{"compound": "TiPtSi", "space_group": "F-43m", "system": "(110) surface, 10.4 Å film", "method": "optB88-vdW", "remark": "doubtful: it includes the strain energy of another functional's geometry", "γ_surf [J/m^2]": 2.3}
{"compound": "GeSiO₄ (010) surface", "space_group": "Cmmm", "system": "6.1 Å thick film", "method": "MS2", "E_vac − E_CBM [eV]": 5.4}
{"compound": "Hg₂MgSeTe₂ (100) surface", "space_group": "I4̄m2", "system": "4.6 Å thick film", "method": "PBEsol+D3(BJ)", "E_vac − E_CBM [eV]": 4.3}
{"compound": "lead(II) sulfide (101̄0) surface", "space_group": "P6₃mc", "system": "14.2 Å thick film", "method": "PBE", "γ_surf [J/m^2]": 0.3}
{"compound": "Ga₅P₄As (112̄0) surface", "space_group": "R3m", "system": "5.8 Å thick film", "method": "r²SCAN", "E_vac − E_CBM [eV]": 5.0}
{"compound": "Cs₂TiPCl (112̄0) surface", "space_group": "P6̄m2", "system": "8.5 Å thick film", "method": "r²SCAN", "density of states within about 0.2 eV of the Fermi energy [states/eV per atom]": 0.198, "spin polarisation of the electronic states near the Fermi level [%]": 64.54, "maximum atom-resolved spin moment [μ_B]": 1.391}
{"compound": "ZrTiNbN3", "space_group": "Imm2", "system": "(010) surface, 6.6 Å film", "method": "PBE", "vacuum work function [eV]": 2.7}
{"compound": "SiGe", "space_group": "R-3m", "system": "(11-20) surface, 7.9 Å film, hydrogen-capped", "method": "rSCAN", "E_vac − E_CBM [eV]": 3.3}